With DFT (r2SCAN), we obtain for tetragonal GdPaRu<sub>2</sub> [P4/mmm] a spontaneous magnetization of 1.00 T and a spin polarization ratio at the Fermi level of 1 %.
With DFT (r2SCAN), we obtain for Zr2MnCu [P4/mmm] a spontaneous magnetization of 0.32 T and a spin polarization ratio at the Fermi level of -19 %.